Computed values

Calculations on ZrICl (P-1) with r²SCAN+D3(BJ) (remark: doubtful) yield a conduction-band effective mass of 0.87 mₑ.
With r²SCAN, we obtain for BaRu2SnO6 (P4/mmm) a formation energy of -1.52 eV/atom.